Calculated properties

baddeleyite-type hafnium(IV) oxide, complex of Hf-site Nb and a vacancy on the O sublattice, net charge 0, electron spin 1/2, host O site with 4 bonds to Hf averaging 2.20 Å, symmetry close to C1 | r2SCAN on HSE06 geometries | N↑ − N↓ summed over all Hf atoms: 0.04 electrons | N↑ − N↓ summed over all Nb atoms: 0.76 electrons | N↑ − N↓ summed over all O atoms: 0.20 electrons